Simulation summary

an independent-particle absorption spectrum (r2SCAN+U, shifted to HSE06's gap) gives Cs2MnF4 (space group I4/mmm, no. 139) (gap: HSE06, wavelength: 589, thickness: 500) a calculated height of the onset of absorption above the band gap of 1.16 eV, a refractive index at 589 nm of 1.56 and a birefringence at 589 nm of 0.001.

an independent-particle absorption spectrum (r2SCAN, shifted to HSE06's gap) gives Lu2MoO6 (space group C2/c, no. 15) (gap: HSE06, wavelength: 589, thickness: 500) a calculated height of the onset of absorption above the band gap of 0.59 eV, a refractive index at 589 nm of 2.24 and a birefringence at 589 nm of 0.127.

an independent-particle absorption spectrum (r2SCAN, shifted to G0W0's gap) gives In2SiS3 (space group P-1, no. 2) (gap: G0W0, wavelength: 589, thickness: 500) a calculated height of the onset of absorption above the band gap of 0.29 eV, a refractive index at 589 nm of 3.01 and a birefringence at 589 nm of 0.300.

an independent-particle absorption spectrum (r2SCAN, shifted to HSE06's gap) gives Gd11Al20SbO48 (space group F222) (gap: HSE06, wavelength: 589, thickness: 500) a calculated height of the onset of absorption above the band gap of 0.24 eV, a refractive index at 589 nm of 1.90 and a birefringence at 589 nm of 0.003.

r2SCAN meta-GGA predicts that Cu2Al2Se3S (space group C2, no. 5) (gap: own, wavelength: 589, thickness: 500) has a calculated height of the onset of absorption above the band gap of 0.15 eV, a calculated Kane energy of the transition across the least direct gap of 1.48 eV, a refractive index at 589 nm of 2.53 and a birefringence at 589 nm of 0.038.

an independent-particle absorption spectrum (r2SCAN, shifted to HSE06's gap) predicts that SrPbLa8Si6O26 (space group P3, no. 143) (gap: HSE06, wavelength: 589, thickness: 500) has a calculated height of the onset of absorption above the band gap of 0.13 eV, a refractive index at 589 nm of 1.88 and a birefringence at 589 nm of 0.011.

an independent-particle absorption spectrum (r2SCAN, shifted to HSE06's gap) gives Sr3WO6 (space group P21/c, no. 14) (gap: HSE06, wavelength: 589, thickness: 500) a calculated height of the onset of absorption above the band gap of 0.37 eV, a refractive index at 589 nm of 2.03 and a birefringence at 589 nm of 0.021.

an independent-particle absorption spectrum (r2SCAN, shifted to HSE06's gap) predicts that Na2CdS2 (space group P3m1) (gap: HSE06, wavelength: 589, thickness: 500) has a calculated height of the onset of absorption above the band gap of 0.11 eV, a refractive index at 589 nm of 2.36 and a birefringence at 589 nm of 0.080.

When In2O3 (Ia-3) is measured, the refractive index is 2.1. an independent-particle absorption spectrum (r2SCAN, shifted to HSE06's gap) gives bixbyite In2O3 (gap: HSE06, wavelength: 589, thickness: 500) a calculated height of the onset of absorption above the band gap of 0.76 eV, a refractive index at 589 nm of 2.05 and a birefringence at 589 nm of 0.000.

an independent-particle absorption spectrum (r2SCAN, shifted to HSE06's gap) gives defect chalcopyrite MnGa2S4 (gap: HSE06, wavelength: 589, thickness: 500) a calculated height of the onset of absorption above the band gap of 0.04 eV, a refractive index at 589 nm of 2.38 and a birefringence at 589 nm of 0.022.

an independent-particle absorption spectrum (r2SCAN, shifted to HSE06's gap) gives Cu2MgSiS4 (space group Pmn21, no. 31) (gap: HSE06, wavelength: 589, thickness: 500) a calculated height of the onset of absorption above the band gap of 0.25 eV, a refractive index at 589 nm of 2.50 and a birefringence at 589 nm of 0.070.